Calculated properties

Within HSE, a Ge–Sn defect pair (Ge<sub>In</sub>–Sn<sub>In</sub>) in bixbyite indium oxide (space group Ia-3) is found to have a binding energy (> 0 is attractive) for Ge<sub>In</sub><sup>+1</sup> + Sn<sub>In</sub><sup>+1</sup> -> (Ge<sub>In</sub>-Sn<sub>In</sub>)<sup>+2</sup> of -0.42 eV.
A C–Nb defect pair (C<sub>O</sub>–Nb<sub>Hf</sub>) in m-hafnium oxide was studied in r²SCAN (remark: C_O–Nb_Hf(+7) may not be converged; the host may rearrange around C_O(+6); C_O(+6) may not be converged), where its binding energy (> 0 is attractive) for C<sub>O</sub><sup>+6</sup> + Nb<sub>Hf</sub><sup>+1</sup> -> (C<sub>O</sub>-Nb<sub>Hf</sub>)<sup>+7</sup> equals -1.06 eV.
Within r²SCAN, a P–P defect pair (P<sub>C</sub>–P<sub>Si</sub>) in 4H-silicon carbide is found to have a binding energy (> 0 is attractive) for P<sub>C</sub><sup>+1</sup> + P<sub>Si</sub><sup>+1</sup> -> (P<sub>C</sub>-P<sub>Si</sub>)<sup>+2</sup> of -0.38 eV.
Zr on Ga's site next to Zr on Ga's site in β-Ga2O3 (space group C2/m) was studied in HSE, where its binding energy (> 0 is attractive) for Zr<sub>Ga</sub><sup>+1</sup> + Zr<sub>Ga</sub><sup>+1</sup> -> (Zr<sub>Ga</sub>-Zr<sub>Ga</sub>)<sup>+2</sup> equals -0.26 eV.
Within r²SCAN, a H–H defect pair (H<sub>i</sub>–H<sub>i</sub>) in rock-salt magnesium oxide is found to have a binding energy (> 0 is attractive) for H<sub>i</sub><sup>+1</sup> + H<sub>i</sub><sup>+1</sup> -> (H<sub>i</sub>-H<sub>i</sub>)<sup>+2</sup> of -0.35 eV, a binding energy (> 0 is attractive) for H<sub>i</sub><sup>-1</sup> + H<sub>i</sub><sup>+1</sup> -> (H<sub>i</sub>-H<sub>i</sub>)<sup>0</sup> of 2.49 eV and a binding energy (> 0 is attractive) for H<sub>i</sub><sup>-1</sup> + H<sub>i</sub><sup>-1</sup> -> (H<sub>i</sub>-H<sub>i</sub>)<sup>-2</sup> of -0.04 eV.
Within HSE, a Hf–N defect pair (Hf<sub>Si</sub>–N<sub>O</sub>) in α-quartz silica (space group P3<sub>2</sub>21) is found to have a binding energy (> 0 is attractive) for Fermi energy at mid-gap of -0.21 eV, a binding energy (> 0 is attractive) for Fermi energy at the conduction band edge of -0.21 eV and a binding energy (> 0 is attractive) for neutral defects of -0.24 eV.
Within HSE, a Li–Si defect pair (Li<sub>Al</sub>–Si<sub>Al</sub>) in w-aluminum nitride is found to have a binding energy (> 0 is attractive) for Fermi energy at the valence band edge of -0.12 eV, a binding energy (> 0 is attractive) for Fermi energy at mid-gap of 1.26 eV, a binding energy (> 0 is attractive) for Fermi energy at the conduction band edge of 1.14 eV and a binding energy (> 0 is attractive) for neutral defects of 5.30 eV.
Within PBE0, an Al–N defect pair (Al<sub>Si</sub>–N<sub>O</sub>) in zircon-type hafnium silicate (remark: Al_Si–N_O(+4) has rearranged away from the named sites; N_O(+5) may not be converged; the host may rearrange around N_O(+5)) is found to have a binding energy (> 0 is attractive) for Al<sub>Si</sub><sup>-1</sup> + N<sub>O</sub><sup>+5</sup> -> (Al<sub>Si</sub>-N<sub>O</sub>)<sup>+4</sup> of 4.43 eV.